Calculated properties

compound & space group & case & theory & remark & result \\
\hline
PdAgF$_4$ & C2/m, No. 12 & - & r²SCAN & - & lowest ω$_{opt}$(Γ) (< 0 if imaginary) 24.90 1/cm \\
HfNb3Co8Al4 & Pm-3m & - & MACE-MPA-0 (machine-learned potential) & - & lowest ω$_{opt}$(Γ) (< 0 if imaginary) 94.26 1/cm \\
C8H7BrO2 & P-1 & +1% biaxial strain in the (001) plane & r2SCAN+D3(BJ) & doubtful & hole effective mass m$_h$* harmonically averaged over directions 3.626 m0 \\
Zr3MnAl3Si2 & P-62m & - & PBEsol & without LO-TO splitting & highest-frequency Γ mode without LO–TO splitting 386 1/cm \\
CaTiCl$_6$ & R-3, No. 148 & - & LC-ωPBE & - & strong-absorption onset (α = 10 μm⁻¹) 8.548 eV; reflectance at 589 nm 6.914 %; refractive index at 589 nm 1.714; Im(ñ) at 589 nm 0.000; refractive index at 193 nm 1.899; Im(ñ) at 193 nm 0.000 \\
SrFeAlSe4 & P4/nbm & - & HSE06 & - & computed bandgap 1.68 eV \\
Lu$_2$ScAlO$_6$ & C2/m, No. 12 & ε = +3% along [010], all other strain components zero & HSE06 & - & computed minimum direct band gap 5.415 eV; hole effective mass m$_h$* harmonically averaged over directions 1.254 m0 \\
Ba$_2$PbMoO$_6$ & C2/m, No. 12 & - & PBEsol & - & heat of formation -2.28 eV per atom \\